With r2SCAN+D3(BJ), we obtain for Zn$_{4}$SrGe$_{3}$ (#123) a formation energy of -0.25 eV per atom.
Calculations on Ga2Al2BAs5 (R3m) (-1.2% uniaxial strain along [0001]) with r2SCAN yield a cell volume per atom of 20.9 A^3/atom.
With r2SCAN, we obtain for FeTl$_{2}$F$_{5}$ (#123) a cell volume per atom of 18.8 A^3/atom.
With PET-MAD-S 1.6 (machine-learned potential), we obtain for ZnSn$_{2}$Cd$_{2}$Se$_{5}$ (#160) (P = 3 GPa) a cell volume per atom of 22.7 A^3/atom.